First-principles data

r²SCAN+rVV10 gives oxygen-deficient wurtzite Zn0.67Mg0.33O (6.25% of O sites vacant, no charge compensation) (0 GPa, Zn32Mg16O45 quasirandom supercell, single configuration) (remark: not checked against measurements) a static dielectric constant perpendicular to c at fixed strain of 8.12 and a static dielectric constant parallel to c at constant strain, ε∥^S of 9.16.

PBE0-D3(BJ)/SMD//B3LYP-D4 predicts that the aqueous cleavage of the Ge-O bond of GeH3-OH by H2O2 (keeping its O-O bond) (3 additional explicit H₂O, etchant at 1 mol L⁻¹, alternative pathway (associative) rather than the lowest found) (remark: this method missed its lab check; rough, as a constrained structure stands in for a saddle) has a Δ‡G at 25 °C (greatest increase from the reactants or any preceding local minimum) of 83.2 kJ mol⁻¹.

LDA predicts that wurtzite-type AlN with magnesium substituted on 8.33% and titanium on 8.33% of the cation sites ((0001) film, -1% biaxial strain, one Al40Mg4Ti4N48 SQS) (remark: not checked against measurements) has a static dielectric constant perpendicular to c at fixed strain of 8.78 and a static dielectric constant parallel to c at constant strain, ε∥^S of 11.13.

PBEsol predicts that Al on W's site in a stack of orthorhombic Hf0.5Zr0.5O2 between W(001) electrodes with 6.0 more O per nm² (interface 1, electrode-side interfacial plane, coordination 2 O + 6 W, 7.5×10^13 cm^-2) (remark: one site in one model; not checked against measurements) has a formation energy at the electrode's Fermi level (against fcc Al and bcc W) of -1.09 eV.

r2SCAN gives an In atom (bonded to 5 O at 2.08 to 2.21 Å) (the highest in coupling of 3 such) in amorphous-phase In2O3 (sample 1, generated by quenching, no defect introduced) (remark: such values missed their lab check, which had only other elements; a learned potential made the glass) a ¹¹⁵In nuclear quadrupole coupling constant (C_Q) of 183 MHz and an asymmetry parameter of the nuclear quadrupole interaction of 0.79.

r²SCAN+rVV10 gives a Si atom (in ClH2Si; bonded to 2 H and Cl, and to O of the surface) of the adsorbed product of the step O-H* + SiH2Cl2 → O-SiH2Cl* + HCl on hydroxylated wurtzite ZnO(0001) with a bridging OH density of 5.6 × 10¹⁴ cm⁻² (adsorption density 0.92 nm⁻²) (remark: the slab has an unscreened polarization field; the product may have lower forms) a r(Si-H) of 1.49 Å, a r(Si-Cl) of 2.11 Å, a Si–O(surf) bond length of 1.59 Å and a height along the surface normal, measured from the adsorbate-free slab's topmost heavy atom of 1.6 Å.

DD-r²SCAN gives a Pt-on-Ga substitution in β-gallia [C2/m] (6-coordinate Ga site, mean Ga–O bond length 2.00 Å, spin-only moments 0 μB (charge +1) and 1 μB (charge 0)) (remark: such values missed their lab check) a Franck-Condon photoionization energy for electron release from charge 0 of 3.15 eV.

r²SCAN on r²SCAN+rVV10 geometries gives a C atom (in C3H7Cl2Si; bonded to 3 H and C) of the adsorbed product of the step O-H* + Si(nPr)Cl3 → O-Si(nPr)Cl2* + HCl on a-SiO2 (4.1 OH/nm²) (adsorption density 0.69 nm⁻²) (remark: one small patch, and a learned potential made the glass; the surface is metastable, as it has a lower form; the product may have lower forms) an initial-state Bader charge of C (no core hole) of 0.04 e, a C Bader charge (core-hole state, incl. hole charge) of -1.08 e and an increase in the adsorbate's Bader electron population with the core hole (an overestimate of the charge transfer) of 0.04.

scalar-relativistic LDA predicts that an isolated system of one neutral silicon atom and one neutral bismuth atom (unrestricted formalism, lowest electronic state obtained) (remark: unlike r2SCAN's) has a number of spin-up minus spin-down electrons with the atoms 0.5 Å apart of 1.

HSE06 on r²SCAN geometries predicts that an O atom (bonded to 1 In, 1 Ga and 1 Zn; 3.40 Å from the defect) at an O vacancy (charge 0; the missing O was bonded to 1 In, 1 Ga and 2 Zn; nearest metals In at 1.7 Å, Zn at 1.9 Å, Zn at 2.1 Å, Ga at 2.6 Å and In at 3.3 Å) in amorphous-phase InGaZnO4 (remark: such values missed their lab check; a learned potential made the glass; the sign means little, as η is near 1) has a C_Q(¹⁷O) of 3.94 MHz.

r²SCAN ΔSCF on r²SCAN+rVV10 geometries gives a surface Si atom (bonded to 3 Co and 2 Si, and to N and Sn of the adsorbate; 0.1 Å above the adsorbate-free surface's top heavy atom) beside intact adsorbed Sn(NMe2)4 on clean CoSi2(111) surface with Si–Co–Si trilayer termination (adsorption density 0.91 nm⁻²) (remark: its lab check passed, but had no case like this; partly dissociated, with a bond stretched by over 18%; at best metastable, as a reacted form is lower) a BE(Si 2p3/2) relative to the Fermi edge with single-line experimental calibration of 99.51 eV, a Si 2p3/2 BE shift from the substrate signal of 0.12 eV, an initial-state part of BE(Si 2p3/2) − BE(substrate Si 2p3/2) of 0.10 eV and a final-state contribution to the Si 2p3/2 core-level shift relative to the substrate peak of 0.02 eV.

PBEsol ΔSCF on r²SCAN+rVV10 geometries predicts that an Al atom (bonded to 3 C, and to Si and Ti of the surface) of intact adsorbed AlEt3 on clean C54-TiSi2(001) (adsorption density 0.64 nm⁻²) (remark: not checked against measurements; the thin slab distorts; the surface is metastable, as it has a lower form) has a core-level Al 2p3/2 binding-energy shift (relative to Al bonded to 3 C in gaseous AlEt3, after adding the adsorbate-free surface's work function) of -2.68 eV.

HSE06 gives a Cl-on-N substitution in monoclinic ordered In0.125Al0.875N [Cm] (atomically ordered alloy, substitution at the 2a Wyckoff site, 4 neighbouring Al atoms, average site–Al distance 1.94 Å, atoms exchanged with the pure elements) (remark: a lower state may be missing; not checked against measurements) a formation energy (EF = Eg/2) of 1.69 eV, a ground-state defect charge for EF − EV = Eg/2 of 2 e and an E_f(q = +2, EF = E_VBM) of -2.86 eV.

LDA predicts that the rutile phase of TiO2 ((111) film at 25% of the full misfit strain on MoO2, space group C2/c, ideal rutile axes with a ≤ b, single domain, T = 0 K, constant strain) (remark: the same calculation in r2SCAN+rVV10 missed its lab check; undoped rutile TiO2 comes out much too soft) has an average total (electronic + ionic) dielectric constant of 224, an out-of-plane static κ of 243, a zero-frequency relative permittivity along a of 161, a total (electronic + ionic) dielectric constant along b of 161 and a static dielectric constant along c of 350.

RPBE on rescaled r²SCAN geometries predicts that a freestanding 4.02 nm thick membrane with (100) surface orientation, made of cubic TiN (titanium mononitride) [Fm-3m] (19-atomic-layer film with current flowing along [011] at 300 K) (remark: not checked against measurements) has a ballistic Landauer conductance per unit width at μ − EF = -0.2 eV of 57.8 G₀/nm, a ballistic Landauer conductance per unit width at μ − EF = -0.1 eV of 60.3 G₀/nm, a ballistic Landauer conductance per unit width at μ − EF = +0.1 eV of 63.9 G₀/nm and a ballistic Landauer conductance per unit width at μ − EF = +0.2 eV of 67.4 G₀/nm.

PBEsol gives the Zr–vacancy pair (Zr_Rh–V_Rh) in cubic Rh (metallic rhodium) [Fm-3m] (lowest-energy structure on the migration pathway) (remark: this method missed its lab check) a relaxation volume of 1.0 Å3.

r²SCAN with HSE06 band edges gives a Cd-on-Ge substitution in zinc-blende Ge0.5Si0.5 (remark: a charge may not be stable; unreliable, as a larger cell changes the relaxation energy greatly) an average phonon energy for electron capture in charge state 0 of 36 meV.

optB88-vdW//rev-vdW-DF2 predicts that the reaction Mo((CH3)3CN)2(N(CH3)2)(NH2)* → Mo((CH3)3CN)2(NH2)* + N(CH3)2* on Mo/N-terminated β-Mo2N(001) (remark: this method puts whole depositions too far uphill; the program warned about an electronic state) has a ΔrE for separately adsorbed species of 0.68 eV.

HSE06 gives an O atom (bonded to 2 Si at 1.63 to 1.65 Å with an angle of 135°; 2.7 Å from the defect's centre; 1.2 Å into the amorphous SiO2 from the interface) at a Si dangling bond (backed by three Si, a centre of the Pb family) with N in place of the Si (charge 0; 1.1 Å into the Si from the interface) in a stack of SiO2 on Si(001) (model 3) (remark: one small model of the interface) an oxygen partial atomic charge (IAO scheme, ground state) of -0.91 e.

r2SCAN gives P-for-Si substitution at the (101) twin interface in MnP-type NiSi (replacing the most tightly squeezed silicon atom, one solute atom for every 1.01 nm²) (remark: not checked against measurements) a solute segregation energy, referenced to a substitutional site in bulk NiSi (negative values favour segregation) of -0.20 eV.

r²SCAN+rVV10 predicts that the reaction Al-O + H2 → Al-H + H-O of one molecule with one Al-O bond in vitreous Al2O3 (at one 1.83 Å bond picked for a low transition state and for a low product, with the attacked Al bonded to 5 O, and the leaving O to 3 Al at angles of 118° and 148° to the bond, in the product) (remark: a learned potential made the glass; other bonds change too) has a distance between the attacked Al and the leaving O of 3.16 Å, an interatomic distance from the attacked Al center to the attacking H of the reacting molecule of 1.62 Å, a H–H separation between the attacking and transferring atoms of the molecule of 1.51 Å and a leaving O–transferred H separation of 1.00 Å.

transition-state theory on ωB97M(2)//PBE0-D3(BJ) predicts that the gas-phase reaction P(OEt)3 → PH(OEt)2 + MeCHO (remark: not checked against measurements) has a log10 k∞ (s⁻¹) at 200 °C of -16.6, a log10 k∞ (s⁻¹) at 300 °C of -11.5 and a log10 k∞ (s⁻¹) at 400 °C of -7.8.

DD-r²SCAN gives a Mo-on-Si substitution in 4H-carborundum [P6_3mc] (at a cubic (k) Si lattice site, total spin moment 0 μB in the +2 charge state and 1 μB in the +1 charge state) (remark: such values missed their lab check) an Eem^vert (e⁻ capture, initial q = +2) of 2.52 eV, a Franck-Condon photoionization energy for electron release from charge +1 of 3.20 eV, a photon energy of vertical emission on hole capture at charge +1, if radiative of 0.31 eV and an E_opt (vertical), hole photoionization to the valence band from charge +2 of 0.98 eV.

HISS gives the N_O defect in a-In-Zn-O (In/Zn = 1/3) (n-type limit (EF at the CBM), ½N2 and ½O2 reservoirs, O site with pre-defect bonds Zn–O 1.96, 1.96, 1.99 Å and In–O 2.18 Å) (remark: a learned potential made the glass; not checked against measurements, and a related check on crystals missed; one site in one model; may include the glass's own relaxation) a defect formation energy E^f[X^q] for q = +1 of 6.22 eV and a defect formation energy E^f[X^q] for q = -1 of 4.10 eV.